Compound & System & Functional & net spin within the atom's Voronoi cell [electrons] \\
\hline
diamond cubic Si & Cr–C complex ($\mathrm{Cr_{i}}$–$\mathrm{C_{Si}}$), charge 0, spin 2, about Cs symmetry, nucleus: Si with 4 Si at 2.31 to 2.39 Å and 1 Cr at 2.57 Å, 2.57 Å from the atom with the most spin & r2SCAN on HSE06 geometries & 0.035 \\